According to LAK, monoclinic SnPbSi₃Ge₅ [Cm] has an energy of mixing from Sn2Si3Ge5 and Pb2Si3Ge5 in the Imm2 structure of 1.533 meV/atom.